First-principles data

zinc-blende InAs (F$\bar{4}$3m); PET-OMAD-S (machine-learned potential); bulk modulus B: 54 GPa; vs experiment: bulk modulus 59.2 GPa (4-coordinated)
HfNb$_3$N$_4$ (P$\bar{6}$m2); r²SCAN; bulk modulus B: 316 GPa
Li$_4$HCl$_3$ (Pm$\bar{3}$m); PBE; bulk modulus B: 31 GPa
rock-salt BaO; LDA; bulk modulus B: 86 GPa; vs experiment: bulk modulus 72 GPa (rock salt, 280 K, adiabatic, Hill average of single-crystal constants, ultrasonic pulse)